DFT results

Crystal & Space group & Theory & Result \\
\hline
Sn3SiO8 & Immm & PET-OMat-S (machine-learned potential) & shear modulus (Hill average) 88.41 GPa; Young's modulus (Hill average) 228.2 GPa; Poisson's ratio (Hill average) 0.290; longitudinal speed of sound in a polycrystal 6.949 km/s; transverse speed of sound in a polycrystal 3.776 km/s; elastic Debye temperature 556.8 K \\
Ga$_{2}$PdLaSi & No. 44 & PET-OMat-S (machine-learned potential) & shear modulus (Hill average) 25.20 GPa; Young's modulus (Hill average) 69.20 GPa; Poisson's ratio (Hill average) 0.373; longitudinal speed of sound in a polycrystal 4.189 km/s; transverse speed of sound in a polycrystal 1.883 km/s; elastic Debye temperature 235.8 K \\
SrPb$_{3}$O$_{4}$ & No. 65 & GGA-PBEsol & shear modulus (Hill average) 43.86 GPa; Young's modulus (Hill average) 114.6 GPa; highest zone-centre vibration of the computed cell 396.3 cm⁻¹; Poisson's ratio (Hill average) 0.306; longitudinal speed of sound in a polycrystal 4.106 km/s; transverse speed of sound in a polycrystal 2.171 km/s \\
K2TiTeO6 & Fm-3m & GGA-PBEsol & shear modulus (Hill average) 117.3 GPa; Young's modulus (Hill average) 284.9 GPa; elastic constant C11 337.9 GPa; elastic constant C12 79.88 GPa; elastic constant C44 110.2 GPa; Poisson's ratio (Hill average) 0.214 \\
CuNiAg$_{2}$ & No. 123 & PET-OMat-S (machine-learned potential) & shear modulus (Hill average) 35.49 GPa; Young's modulus (Hill average) 97.02 GPa; elastic constant C11 166.3 GPa; elastic constant C12 84.35 GPa; elastic constant C13 115.2 GPa; elastic constant C33 130.9 GPa \\
Sr2ThS4 & Cmmm & SevenNet-l3i5 (machine-learned potential) & shear modulus (Hill average) 19.77 GPa; Young's modulus (Hill average) 49.92 GPa; Poisson's ratio (Hill average) 0.263; longitudinal speed of sound in a polycrystal 3.904 km/s; transverse speed of sound in a polycrystal 2.215 km/s; elastic Debye temperature 232.1 K \\
Al$_{4}$PAs$_{2}$Sb & No. 115 & PET-OMat-S (machine-learned potential) & shear modulus (Hill average) 36.77 GPa; Young's modulus (Hill average) 92.79 GPa; elastic constant C11 120.3 GPa; elastic constant C12 26.56 GPa; elastic constant C13 48.27 GPa; elastic constant C33 97.31 GPa \\
SnCu$_{4}$Sb$_{10}$ & No. 160 & PET-OMat-S (machine-learned potential) & shear modulus (Hill average) 15.82 GPa; Young's modulus (Hill average) 40.84 GPa; elastic constant C11 58.06 GPa; elastic constant C12 22.00 GPa; elastic constant C13 18.17 GPa; elastic constant C33 60.24 GPa \\